CoNiCu [P3m1], at 4 GPa / DFT (PBEsol) / relative change in volume ΔV/V0: -1.835 %
NaCuCdS2 [P3m1], at 6 GPa / HSE06 hybrid DFT / relative change in volume ΔV/V0: -9.995 %
YV2Ru3 [P4/mmm], at 12 GPa / r2SCAN meta-GGA / relative change in volume ΔV/V0: -5.465 %
CdHgSe2 [P4/mmm], at 1 GPa / r2SCAN meta-GGA / relative change in volume ΔV/V0: -1.469 %
Bi2SbGaS6 [R3m], at 3 GPa / r2SCAN+D3(BJ) / relative change in volume ΔV/V0: -6.486 %
YNbSe₄ [I4₁/a], at 6 GPa / HSE06 hybrid DFT / relative change in volume ΔV/V0: -8.211 %
powellite (CaMoO₄), at 4 GPa / HSE06 hybrid DFT / relative change in volume ΔV/V0: -4.486 %
LiICl₂ [P6₃/mmc], at 1 GPa / HSE06 hybrid DFT / relative change in volume ΔV/V0: -5.031 %
LaCuSb₂O₇Cl [P4/mmm], at 6 GPa / r2SCAN meta-GGA / relative change in volume ΔV/V0: -3.946 %
CSe₂ [P4₂/mnm], at 1 GPa / HSE06+D3 / relative change in volume ΔV/V0: -18.29 %
CO₂ [P4₂/mnm], at 2 GPa / HSE06+D3 (remark: doubtful: two programs disagree under rVV10) / relative change in volume ΔV/V0: -14.88 %
TiP₂O₆F₂ [P3̄], at 1 GPa / HSE06+D3 / relative change in volume ΔV/V0: -3.765 %
In₄Al₃P₅As₂ [R3m], at 2 GPa / HSE06 hybrid DFT / relative change in volume ΔV/V0: -2.529 %
Au₅Zn₄Ge [P4/mmm], at 4 GPa / DFT (PBEsol) / relative change in volume ΔV/V0: -2.756 %
PtFe₆Ni₇ [P4/mmm], at 4.5 GPa / r2SCAN meta-GGA / relative change in volume ΔV/V0: -2.088 %
Pb₂BiTaO₆ [P4/mmm], at 6 GPa / r2SCAN meta-GGA / relative change in volume ΔV/V0: -4.197 %
Mo2IrO6 [P-3m1], at 2.5 GPa / r2SCAN meta-GGA (remark: not the ground state) / relative change in volume ΔV/V0: -0.828 %
SnSi6C2Ge5 [R3m], at 6 GPa / r2SCAN meta-GGA / relative change in volume ΔV/V0: -5.501 %
SrMnP [P4/nmm], at 3 GPa / DFT (PBEsol) / relative change in volume ΔV/V0: -6.232 %
ordered Cd₀.₃₇₅Zn₀.₆₂₅S₀.₅Se₀.₅ [P3m1], at 2 GPa / HSE06 hybrid DFT / relative change in volume ΔV/V0: -3.029 %
rhombohedral CdTiO₃, at 4 GPa / r2SCAN meta-GGA / relative change in volume ΔV/V0: -2.238 %
CBr₄ [I4̄2m], at 3 GPa / HSE06+D3 / relative change in volume ΔV/V0: -24.60 %
ZrCo₂Sb₂ [P3̄m1], at 1.5 GPa / r2SCAN meta-GGA / relative change in volume ΔV/V0: -1.187 %
Si3C2Sn [P3m1], at 4 GPa / r2SCAN meta-GGA / relative change in volume ΔV/V0: -2.880 %
Pb₇S₅Se₂ [R3̄m], at 4 GPa / r2SCAN meta-GGA / relative change in volume ΔV/V0: -6.057 %
NaNdO₂ [R3̄m], at 3 GPa / DFT (PBEsol) / relative change in volume ΔV/V0: -3.789 %
Sc4RuCo [I422], at 6 GPa / r2SCAN meta-GGA / relative change in volume ΔV/V0: -5.491 %
YCo₂Si₂ [I4/mmm], at 10 GPa / r2SCAN meta-GGA / relative change in volume ΔV/V0: -5.459 %
Sr₂TeSe₂ [I4/mmm], at 4 GPa / HSE06 hybrid DFT / relative change in volume ΔV/V0: -9.165 %
Ga₂AlN₂Sb [P6₃mc], at 0.5 GPa / r2SCAN+D3(BJ) / relative change in volume ΔV/V0: -0.885 %
Sn₆Si₃C [I4̄m2], at 1 GPa / r2SCAN meta-GGA / relative change in volume ΔV/V0: -1.554 %
MnAu₉Cu₂ [P4/mmm], at 10 GPa / r2SCAN meta-GGA / relative change in volume ΔV/V0: -5.541 %